compound & theory & remark & result \\
\hline
Zn single atom + V_S(top) + V_S(bottom), same column, in free-standing 1H-TaS2 monolayer & r²SCAN+rVV10 on rev-vdW-DF2 geometries & not checked against measurements; noisy, as this method makes the sheet falsely magnetic & Eb for penetration through the sheet, from the landing site 1.27 eV \\
one Zr atom on free-standing monolayer 1H-MoS2 with O in place of one S of the upper face & RPBE on r²SCAN+rVV10 geometries & not checked against measurements; from below, a trap on the path costs more to leave; assumes that the spin changes freely & through-sheet diffusion barrier from above, starting at the landing site 3.15 eV; Ea for penetration of the sheet from below, from the landing site 2.01 eV \\
one Cr atom on free-standing pristine graphene, at 6% biaxial tension & rev-vdW-DF2 on r²SCAN+rVV10 geometries & not checked against measurements; assumes that the spin changes freely & Eb for penetration through the sheet, from the landing site 2.93 eV \\
single Rh atom on Se-deficient freestanding monolayer 1T-HfSe2, with a closest pair of Se atoms removed from the top and bottom surfaces & r²SCAN+rVV10 & not checked against measurements; the empty opening is metastable; assumes that the spin changes freely; leaving the opening costs more & Eb for penetration through the sheet, from the landing site 1.32 eV \\
one Al atom on a free-standing trigonal-prismatic (1H) WSe2 monolayer missing two adjacent Se atoms from its upper face & rev-vdW-DF2 on r²SCAN+rVV10 geometries & not checked against measurements & through-sheet diffusion barrier from above, starting at the landing site 2.76 eV; Ea for penetration of the sheet from below, from the landing site 1.84 eV \\
one Li atom adsorbed on free-standing monolayer graphene with a pentagon-heptagon grain boundary of tilt angle 21.8° & RPBE on r²SCAN+rVV10 geometries & not checked against measurements & Eb for penetration through the sheet, from the landing site 3.50 eV \\
single Ru adatom on a free-standing pristine 1H-MoTe2 monolayer & HSE06+rVV10 on r²SCAN+rVV10 geometries & not checked against measurements; a trap on the path costs more to leave & Eb for penetration through the sheet, from the landing site 0.83 eV \\
one Ga atom on free-standing monolayer 1T-PtS2 with two S vacancies, one in each face and as close as they can be & r²SCAN+rVV10 & not checked against measurements; the empty opening is metastable; a trap on the path costs more to leave; leaving the opening costs more & Eb for penetration through the sheet, from the landing site 0.77 eV \\